## C3Li2Sn2 (space group R3m, no. 160), +1.6% (0001) biaxial strain, out-of-plane dimension fixed
PBEsol results
mean distance to the nearest neighbour: 2.174 Å
shortest distance from Li to its first shell of neighbours: 2.166 Å
longest distance from Li to its first shell of neighbours: 2.480 Å

## B27 iron monoboride, +2.25% uniaxial deformation along [010], cell otherwise fixed
PBE results
mean distance to the nearest neighbour: 1.975 Å
shortest distance from B to its first shell of neighbours: 1.816 Å
longest distance from B to its first shell of neighbours: 1.816 Å

## vanadyl molybdate (VMoO5) (space group I4mm, no. 107), constrained to the HfMoO5 lattice
r2SCAN results
mean distance to the nearest neighbour: 1.907 Å
mean distance from the V site to its 5 nearest neighbours: 1.921 Å

## bismuth(III) sulfide (Bi2S3), freestanding sheet, constrained to the Bi2Se3 lattice
r2SCAN results
mean distance to the nearest neighbour: 2.808 Å
height between the outermost atoms: 6.367 Å
mean distance from the S site to its first shell of neighbours: 2.886 Å

## MgZn2Te3 (space group P-4m2), +2.25% shear strain between [100] and [001]
PBEsol results
mean distance to the nearest neighbour: 2.666 Å
shortest distance from Mg to its first shell of neighbours: 2.756 Å
longest distance from Mg to its first shell of neighbours: 2.776 Å

## Ga6Se5S, sheet
PBE results
mean distance to the nearest neighbour: 2.463 Å
height between the outermost atoms: 4.886 Å
lattice constant a: 3.794 Å
lattice constant b: 19.69 Å
mean distance from the Ga site to its 4 nearest neighbours: 2.479 Å

## δ-tungsten carbide, -4.5% (0001) biaxial strain, out-of-plane dimension fixed
PBEsol results
mean distance to the nearest neighbour: 2.136 Å
shortest distance from W to its first shell of neighbours: 2.136 Å
longest distance from W to its first shell of neighbours: 2.136 Å

## HfO7Sc2Si (space group Cm, no. 8), constrained to the Sc2GeSiO7 lattice
PBEsol results
mean distance to the nearest neighbour: 1.794 Å
mean distance from the Hf site to its 4 nearest neighbours: 1.923 Å

## AgGaSeTe, freestanding sheet
PBEsol results
mean distance to the nearest neighbour: 2.529 Å
height between the outermost atoms: 4.330 Å
lattice constant a: 4.132 Å
mean distance from the Ag site to its 4 nearest neighbours: 2.467 Å

## MnP (space group Pnma), on the lattice of MnAs
PBEsol results
mean distance to the nearest neighbour: 2.305 Å
mean distance from the P site to its 8 nearest neighbours: 2.538 Å

## AsGaInN (space group Pm, no. 6), +1% uniaxial deformation along [010], cell otherwise fixed
PBEsol results
mean distance to the nearest neighbour: 2.149 Å
shortest distance from Ga to its first shell of neighbours: 1.983 Å
longest distance from Ga to its first shell of neighbours: 2.150 Å

## YInGa2O6 (space group R32), on the lattice of YInAl2O6
PBEsol results
mean distance to the nearest neighbour: 1.946 Å
mean distance from the Ga site to its 6 nearest neighbours: 1.916 Å

## AuGa2Pb2 (space group Aea2, no. 41), constrained to the AuPb2Sn2 lattice
PBE results
mean distance to the nearest neighbour: 2.902 Å
mean distance from the Ga site to its 4 nearest neighbours: 2.890 Å

## zinc-blende GaAs (space group F-43m), -2.4% biaxial strain in the (001) plane, other dimensions held
PBE results
mean distance to the nearest neighbour: 2.449 Å
shortest distance from Ga to its first shell of neighbours: 2.449 Å
longest distance from Ga to its first shell of neighbours: 2.449 Å

## CdSb4Te7 (space group P-3m1, no. 164), constrained to the GeSb4Te7 lattice
rVV10 results
mean distance to the nearest neighbour: 3.071 Å
mean distance from the Cd site to its 6 nearest neighbours: 3.061 Å

## WB4 (space group Immm), +1.5% biaxial strain in the (001) plane, other dimensions held
PBEsol results
mean distance to the nearest neighbour: 1.876 Å
shortest distance from B to its first shell of neighbours: 1.792 Å
longest distance from B to its first shell of neighbours: 1.948 Å

## GaTa (space group Cmmm), +3% uniaxial strain along [010], other dimensions held
PBE results
mean distance to the nearest neighbour: 2.771 Å
shortest distance from Ga to its first shell of neighbours: 2.771 Å
longest distance from Ga to its first shell of neighbours: 3.106 Å

## SnCdO2 (space group P4mm), on the lattice of SnZnO2
PBE+D3(BJ) results
mean distance to the nearest neighbour: 2.197 Å
mean distance from the Cd site to its 4 nearest neighbours: 2.240 Å

## Al2Ga2InN6Sc (space group Cm, no. 8), +1% (100) biaxial strain, out-of-plane dimension fixed
r2SCAN results
mean distance to the nearest neighbour: 1.956 Å
shortest distance from Ga to its first shell of neighbours: 1.923 Å
longest distance from Ga to its first shell of neighbours: 2.035 Å

## lithium hexafluoromanganate(IV) (Li2MnF6) (space group P42/mnm, no. 136), -2.4% (001) biaxial strain, out-of-plane dimension fixed
PBEsol results
mean distance to the nearest neighbour: 1.838 Å
shortest distance from F to its first shell of neighbours: 1.805 Å
longest distance from F to its first shell of neighbours: 2.015 Å

## Cu2Ni6PdSn3 (space group P-3m1, no. 164), -4.5% (0001) biaxial strain, out-of-plane dimension fixed
PBEsol results
mean distance to the nearest neighbour: 2.443 Å
shortest distance from Cu to its first shell of neighbours: 2.432 Å
longest distance from Cu to its first shell of neighbours: 2.575 Å

## As3P3Si4Sn2, freestanding sheet
PBE results
mean distance to the nearest neighbour: 2.378 Å
height between the outermost atoms: 5.028 Å
lattice constant a: 3.739 Å
lattice constant b: 22.18 Å
mean distance from the Sn site to its 4 nearest neighbours: 2.570 Å

## dititanium carbide (Ti2C) (space group Fd-3m, no. 227), -3% (001) biaxial strain, out-of-plane dimension fixed
PBE results
mean distance to the nearest neighbour: 2.074 Å
shortest distance from Ti to its first shell of neighbours: 2.074 Å
longest distance from Ti to its first shell of neighbours: 2.094 Å

## F3LiV (space group R-3, no. 148), -4.5% (0001) biaxial strain, out-of-plane dimension fixed
PBEsol results
mean distance to the nearest neighbour: 1.884 Å
shortest distance from Li to its first shell of neighbours: 1.849 Å
longest distance from Li to its first shell of neighbours: 2.016 Å

## ordered Ge0.5Si0.5O2 (space group Cm, no. 8), -3% (100) biaxial strain, out-of-plane dimension fixed
PBE results
mean distance to the nearest neighbour: 1.667 Å
shortest distance from Si to its first shell of neighbours: 1.627 Å
longest distance from Si to its first shell of neighbours: 1.650 Å

## Ge2Ir3Ni2Si3 (space group Cmmm, no. 65), constrained to the Co3Ni2Ge2Si3 lattice
PBE+D3(BJ) results
mean distance to the nearest neighbour: 2.360 Å
mean distance from the Ir site to its first shell of neighbours: 2.567 Å

## HfS6SnZr (space group P3m1, no. 156), +2.25% (0001) biaxial strain, out-of-plane dimension fixed
PBE+D3(BJ) results
mean distance to the nearest neighbour: 2.578 Å
shortest distance from Hf to its first shell of neighbours: 2.562 Å
longest distance from Hf to its first shell of neighbours: 2.562 Å

## Co2Fe3Pd (space group P4/mmm, no. 123), constrained to the Fe3Co2Ni lattice
PBEsol results
mean distance to the nearest neighbour: 2.391 Å
mean distance from the Pd site to its 14 nearest neighbours: 2.658 Å

## rutile ferrous fluoride, constrained to the ZnF2 lattice
PBE results
mean distance to the nearest neighbour: 2.009 Å
mean distance from the Fe site to its 6 nearest neighbours: 2.072 Å

## Al5InN5P (space group P3m1, no. 156), constrained to the GaAl5N5P lattice
LDA results
mean distance to the nearest neighbour: 1.943 Å
mean distance from the In site to its 4 nearest neighbours: 2.412 Å

## germanium(IV) sulfide (GeS2), freestanding sheet, uniaxial ΔL/L0 = +1.5% along the in-plane direction orthogonal to a shortest lattice vector
PBEsol results
mean distance to the nearest neighbour: 2.246 Å
height between the outermost atoms: 2.837 Å
shortest distance from S to its first shell of neighbours: 2.243 Å
longest distance from S to its first shell of neighbours: 2.253 Å
transverse strain in the plane: 0.071 %

## Se4SnV (space group P-3m1, no. 164), +2% uniaxial deformation along [11-20], cell otherwise fixed
PBE+D3(BJ) results
mean distance to the nearest neighbour: 2.610 Å
shortest distance from V to its first shell of neighbours: 2.532 Å
longest distance from V to its first shell of neighbours: 2.562 Å